Computed values

According to r2SCAN, a Pt3S2(01-12) slab in R32, rhombohedral has a specific surface energy of 0.18 J/m2.
According to r2SCAN, Zr3GaC in Cmcm, orthorhombic has a ρ_ph(300 K) along the most conductive axis of 21.53 micro-ohm cm.
At the r2SCAN level, beta-MoSi2 in P6_222, hexagonal shows an EPC constant λ at a p-type doping level of 0.1 holes/atom (r2SCAN) of 0.26, a logarithmic average phonon frequency ω_log at 0.1 holes per atom in r2SCAN of 30.1 meV, a superconducting T_c from an anisotropic r2SCAN calculation at a hole concentration of 0.1 per atom of 0.0 K and a SC transition temperature (r2SCAN, hole-doped, 0.1 h⁺/atom) of 0.0 K.
According to r2SCAN, Mg3TeSe2 in Cc, monoclinic has a heat of formation of -1.32 eV atom⁻¹.
According to Boltzmann equation in r2SCAN, GaAlO2 in R-3m has a fraction of the phonon thermal conductivity carried by interband tunneling at 300 K (r2SCAN BTE) of 0.00 % and an average frequency-normalised phonon broadening at 300 K at the r2SCAN level of 1.1 %.
According to r2SCAN, ThRe2Si2 in Imma, orthorhombic has a minimum over directions of the r2SCAN phonon-limited resistivity ρ at 300 K of 32.17 micro-ohm cm.
At the r2SCAN level, Cu2Al2Te3Se in C2, monoclinic shows an elastic shear modulus of 28 GPa and a Young's modulus of 73 GPa.
At the perturbation theory (r2SCAN) level, CaCuAs in P6_3/mmc, hexagonal shows a clamped-ion permittivity ε_∞ used for AMSET transport calculations of 12.6.
According to r2SCAN+rVV10, Pr3Sb2Te in Immm (remark: 4f moments left out) has a magnetization M of 0.00 μ_B/atom.
According to anisotropic Eliashberg theory in r2SCAN, ZrMoN in P4/nmm, tetragonal has a superconducting transition temperature from anisotropic Eliashberg theory with the r2SCAN functional of 1.9 K.
According to r2SCAN+rVV10, yavapaiite-type BaZr(PO4)2 has a bulk elastic modulus of 61 GPa.
According to r2SCAN, CaAgAs in Pnma, orthorhombic has a magnetization M of 0.00 μ_B/atom.